DFT results

According to r2SCAN meta-GGA, rhombohedral In2CN (space group No. 166) has a mean atomic volume of 13.2 Å3/atom.
According to DFT-LDA, orthorhombic intermetallic Au3Ag3Sn2 (space group No. 38) (-1.2% biaxial strain parallel to (001)) has a mean atomic volume of 17.7 Å3/atom.
According to DFT (PBEsol), rhombohedral zinc silicon nitride (ZnSiN2) (space group No. 160) (remark: without LO-TO splitting) has an ω_max(Γ) of 999 1/cm.
According to DFT (PBEsol), monoclinic HfGe2TiO8 (space group No. 12) (-2% biaxial strain parallel to (010)) has a harmonic average of the effective mass of holes over crystal directions of 1.609 m_0, an elastic strain energy of 11.14 meV/atom and a direction-averaged in-plane stress σip (positive for tension) of -8.398 GPa.
According to PET-OMat-S (machine-learned potential), monoclinic indium gallium nitride (In2GaN3) (space group No. 6) has a min. optical phonon freq. at Γ (imag. as negative) of 79.37 1/cm.
At the DFT (PBEsol) level, monoclinic barium lanthanum tantalum oxide (Ba2LaTaO6) (space group No. 12) (-2% biaxial strain parallel to (001)) shows an elastic strain energy of 7.233 meV/atom and a direction-averaged in-plane stress σip (positive for tension) of -3.591 GPa.
According to DFT (PBE), orthorhombic KTiOSe (space group No. 25) (+1.5% equibiaxial strain in (100), other strain components zero) has a mean density of states in a window of roughly ±0.2 eV centred on EF of 0.504 states/eV per atom, an average band velocity magnitude at EF of 1.876 10⁵ m/s, a near-EF spin polarization of 97.39 % and a largest local magnetic moment (spin contribution) of 0.814 Bohr magnetons.
At the GFN1-xTB (tight binding) level, rhombohedral molybdenum disulphide (+0.75% [0001]/[11-20] shear strain) (remark: doubtful: it relaxed to a cell whose proportions differ from the given one's by over 8%) shows a calculated minimum direct band gap of 1.377 eV.
At the MACE-MPA-0 (machine-learned potential) level, Sr2CaTi2O7 (space group I4mm) (+2.25% shear strain between [001] and [110]) (remark: doubtful: the cells may differ in a second way, such as a distortion that only some of them made, so their differences needn't come from the stated change) shows an elastic strain energy of 0.603 meV/atom and a shearing stress (τ) of 1.351 GPa.
According to SevenNet-l3i5 (machine-learned potential), MnCoB8 (space group P2/m) (+3% biaxial strain in the (001) plane) has a mean atomic volume of 7.7 Å3/atom.
According to rSCAN, La3Ni2B2N3 (space group I4/mmm) has a mean density of states in a window of roughly ±0.2 eV centred on EF of 0.352 states/eV per atom.
At the PBE+D3(BJ) level, rhombohedral lead tin antimonide (PbSnSb2) (space group No. 160) (under an applied pressure of 3 GPa) shows a dilatation ΔV/V of -13.50 %.
At the r2SCAN meta-GGA level, Ga6PAs5 (space group P3m1) shows a mean atomic volume of 22.5 Å3/atom.
According to WC, SnGe (space group P63/mmc) has a B0 of 56 GPa.
According to SevenNet-0 (machine-learned potential), tetragonal strontium titanium niobium oxide (Sr2TiNbO6) (space group No. 123) (+0.5% biaxial strain parallel to (001)) has a mean atomic volume of 13.1 Å3/atom.
At the PBEsol+D3(BJ) level, white tin (tin) (under an applied pressure of 3 GPa) shows a mean density of states in a window of roughly ±0.2 eV centred on EF of 0.439 states/eV per atom and an average band velocity magnitude at EF of 13.37 10⁵ m/s.
According to DFT (PBEsol), tetragonal Ge2ZrHfO6 (space group No. 123) (remark: doubtful) has a me* of 0.27 m_0.
According to DFT (PBEsol), cubic intermetallic LiCd (space group No. 221) has a mean atomic volume of 17.2 Å3/atom.
At the DFT-LDA level, hexagonal intermetallic Ni7Al2Ga2 (space group No. 187) (-1% biaxial strain parallel to (0001)) shows a calculated band gap of 0.00 eV.
According to r2SCAN meta-GGA, orthorhombic iron(II) sulfate (FeSO4) (space group No. 63) (remark: doubtful: it includes the strain energy of another functional's geometry) has a formation energy of -1.47 eV per atom. Experimentally, FeSO4 (Cmcm) has a formation enthalpy of -928.85 kJ/mol (298 K).
According to DFT (PBEsol), monoclinic In4TeSeS2 (space group No. 6) (-2.25% equibiaxial strain in (001), other strain components zero) (remark: doubtful: the gap is so narrow that the bands may be crossed or inverted) has a calculated minimum direct band gap of 1.158 eV.
According to DFT-LDA, rhombohedral CdZn3SSe3 (space group No. 160) ([1-100] axis strained uniaxially by -2%) has a calculated band gap of 1.04 eV.
According to DFT (PBE), hexagonal Y166 (YMn6Sn6) (space group No. 191) has a mean atomic volume of 17.8 Å3/atom.
At the DFT (PBEsol) level, orthorhombic ordered Hf0.5Zr0.5O2 (space group No. 59) (+0.75% biaxial strain parallel to (001)) shows a mean atomic volume of 11.1 Å3/atom.